Q: What does rev-vdW-DF2//r²SCAN+rVV10 give for H2O on amorphous Ta2O5 with 4.7 OH/nm² (coverage 0.79 per nm², intact) (remark: not checked against measurements; one small patch, and a learned potential made the glass; the surface is metastable, as it has a lower form)?
A: The E_ads (negative for stable adsorption) is -0.70 eV.

Task: estimate the rev-vdW-DF2 result for NiCp(NO) adsorbed on Si-terminated NiSi2(111) (remark: this method missed its lab check).
Answer: adsorption energy (negative values indicate binding) -1.54 eV and formation energy relative to Ni(s), CH4(g), NH3(g), H2O(g) and H2(g) 7.65 eV

Q: What does r²SCAN+rVV10//rev-vdW-DF2 give for atomic I adsorbed on Ni/Si-terminated NiSi(010) (axes b < a < c) (remark: the same calculation in rev-vdW-DF2 missed its lab check)?
A: The adsorption energy (negative values indicate binding) is -2.81 eV and the formation energy relative to HI(g) and H2(g) is -1.72 eV.

Q: What does ωB97M-V//r²SCAN+rVV10 give for CH4 adsorbed on bare wurtzite ZnO(10-10) (coverage 0.75 per nm², intact)?
A: The E_ads (negative for stable adsorption) is -0.30 eV.